First-principles data

crystal	system	theory	remark	ΔEB(Ca 2p) relative to the perfect crystal [eV]
fluorite CaF2	substitutional O impurity at the F site, charge -1, atom: Ca with 1 O at 2.22 Å and 7 F at 2.38 to 2.49 Å, 2.2 Å from the defect	PBEsol ΔSCF on r2SCAN geometries	such values missed their lab check, which had only other elements	-1.46